Ba₂RuCdO₆ [Fm3̄m, No. 225]
functional: LAK
calculated energy band gap: 0.00 eV

Hf₂WV₂Se₁₀ [P3̄m1, No. 164]
functional: HSE06
calculated energy band gap: 0.00 eV

BaTiS₄ [C2/c, No. 15], ε_biax = +1% in the (100) plane
functional: HSE06
calculated energy band gap: 2.25 eV

Hf2Sn [I4/mmm], +3% biaxial strain in the (001) plane, other dimensions held
functional: HSE06
calculated energy band gap: 0.00 eV